Simulation summary

Al0.67Sc0.33N (wurtzite), Y content 8.33% of cation sites, (0001) film at -3% biaxial strain, one quasi-random Al28Sc16Y4N48 cell / r2SCAN (remark: not checked against measurements) / ε_11^S (static, ⊥ c): 9.98 / ε_∥(0) for E ∥ c at fixed strain: 12.38
wurtzite AlN with Ca on 16.7% of the cation sites and Si on 16.7% of the cation sites, stress-free, one quasi-random Al32Ca8Si8N48 cell / r2SCAN / ε_11^S (static, ⊥ c): 9.14 / ε_∥(0) for E ∥ c at fixed strain: 11.27
GaN (wurtzite), Lu content 16.7% of cation sites, (0001) film at -1% biaxial strain, one quasi-random Ga40Lu8N48 cell / LDA (remark: not checked against measurements) / ε_11^S (static, ⊥ c): 10.07 / ε_∥(0) for E ∥ c at fixed strain: 11.55
wz-AlN:Be,Sn with 8.33% Be and 8.33% Sn as percentages of all cation sites, stress-free, one quasi-random Al40Be4Sn4N48 cell / PBEsol / ε_11^S (static, ⊥ c): 9.11 / ε_∥(0) for E ∥ c at fixed strain: 11.02
arsenic-substituted Al0.67Sc0.33N in the wurtzite structure at an anion-site concentration of 2.08%, stress-free, one quasi-random Al32Sc16N47As cell / r2SCAN / ε_11^S (static, ⊥ c): 9.76 / ε_∥(0) for E ∥ c at fixed strain: 13.45
Ga0.75Sc0.25N (wurtzite), Gd content 12.5% of cation sites, stress-free, one quasi-random Ga30Sc12Gd6N48 cell / r2SCAN (remark: not checked against measurements) / ε_11^S (static, ⊥ c): 11.37 / ε_∥(0) for E ∥ c at fixed strain: 15.10
wz-AlN:Zn,Ti with 16.7% Zn and 16.7% Ti as percentages of all cation sites, stress-free, one quasi-random Al32Zn8Ti8N48 cell / r2SCAN / ε_11^S (static, ⊥ c): 9.94 / ε_∥(0) for E ∥ c at fixed strain: 12.35
wz-AlN:Ca,Ti with 8.33% Ca and 8.33% Ti as percentages of all cation sites, (0001) film at -3% biaxial strain, one quasi-random Al40Ca4Ti4N48 cell / LDA (remark: not checked against measurements) / ε_11^S (static, ⊥ c): 9.09 / ε_∥(0) for E ∥ c at fixed strain: 11.29
wurtzite Al0.75Sc0.25N with Mg on 4.17% of the cation sites and O on 4.17% of the anion sites, stress-free, one quasi-random Al34Sc12Mg2N46O2 cell / r2SCAN / ε_11^S (static, ⊥ c): 9.06 / ε_∥(0) for E ∥ c at fixed strain: 12.16
wurtzite Al0.67Sc0.33N with La on 16.7% of the cation sites, (0001) film at 0% biaxial strain, one quasi-random Al24Sc16La8N48 cell / r²SCAN+rVV10 (remark: not checked against measurements) / ε_11^S (static, ⊥ c): 13.52 / ε_∥(0) for E ∥ c at fixed strain: 16.73
wurtzite ZnO with Be on 16.7% of the cation sites, stress-free, one quasi-random Zn40Be8O48 cell / r2SCAN (remark: not checked against measurements) / ε_11^S (static, ⊥ c): 8.70 / ε_∥(0) for E ∥ c at fixed strain: 9.61
GaN (wurtzite), In content 33.3% of cation sites, (0001) film at 0% biaxial strain, one quasi-random Ga32In16N48 cell / r2SCAN (remark: not checked against measurements) / ε_11^S (static, ⊥ c): 10.77 / ε_∥(0) for E ∥ c at fixed strain: 11.96
wurtzite GaN with Zn on 25% of the cation sites and Zr on 25% of the cation sites, stress-free, one quasi-random Ga24Zn12Zr12N48 cell / r²SCAN+rVV10 (remark: not checked against measurements) / ε_11^S (static, ⊥ c): 11.99 / ε_∥(0) for E ∥ c at fixed strain: 19.99
wz-AlN:Be,Sn with 25% Be and 25% Sn as percentages of all cation sites, stress-free, one quasi-random Al24Be12Sn12N48 cell / PBEsol / ε_11^S (static, ⊥ c): 11.16 / ε_∥(0) for E ∥ c at fixed strain: 12.95
wurtzite Al0.67Sc0.33N with La on 8.33% of the cation sites, (0001) film at -3% biaxial strain, one quasi-random Al28Sc16La4N48 cell / r2SCAN (remark: not checked against measurements) / ε_11^S (static, ⊥ c): 11.28 / ε_∥(0) for E ∥ c at fixed strain: 13.86
GaN (wurtzite), Sc content 25% of cation sites, (0001) film at +3% biaxial strain, one quasi-random Ga36Sc12N48 cell / LDA (remark: not checked against measurements) / ε_11^S (static, ⊥ c): 11.49 / ε_∥(0) for E ∥ c at fixed strain: 14.98